[r²SCAN+rVV10] cesium strontium chloride (CsSrCl3) (P4/mbm, #127): electrons per atom (filled shells, Cs 5p) = 6.0, band centre from the valence band top (filled shells, Cs 5p) = -5.77 eV, electrons per atom (filled shells, Cl 3p) = 5.8, band centre from the valence band top (filled shells, Cl 3p) = -0.68 eV
[DFT-r2SCAN] Sc2CuZn (Cmcm, #63): bulk modulus = 87 GPa
[r²SCAN+rVV10 shifted to the HSE06 gap] Gd2H2I3Cl (P3m1, #156): onset of direct absorption at 1 per μm = 4.41 eV, calculated onset above band gap = 0.41 eV, onset of direct absorption at 10 per μm = 4.79 eV, direct absorption at 589 nm = 0.00 per μm, efficiency of an ideal solar cell 0.5 μm thick by direct absorption = 0.0 %
[DFT-r2SCAN] ZnNbF6 (P-1, #2): bulk modulus = 20 GPa
[r²SCAN shifted to the HSE06 gap + spin-orbit coupling] Na2YBiS4 (P2/m, #10): refractive index at long wavelengths = 2.60, electronic permittivity = 6.74, refractive index at 589 nm = 2.91, birefringence at long wavelengths = 0.215, birefringence at 589 nm = 0.335, onset of direct absorption at 1 per μm = 2.41 eV
[DFT-r2SCAN] FeRhIrGa (F-43m, #216): colour CIELAB (L*) = 79, colour CIELAB (a*) = 0.00, colour CIELAB (b*) = -1, colour CIELAB (C*) = 1
[DFT-r2SCAN] ErNi2B2C (I4/mmm, #139): interband ε2 (0.5 eV) = 14, interband ε2 (0.75 eV) = 19, interband ε2 (1 eV) = 23, interband ε2 (1.25 eV) = 19, interband ε2 (1.5 eV) = 18, interband ε2 (2 eV) = 17
[DFT-HSE06] ZnSn2F6 (C2/m): calculated least direct gap = 4.68 eV, calculated band gap with spin-orbit coupling = 4.56 eV, calculated least direct gap with spin-orbit coupling = 4.66 eV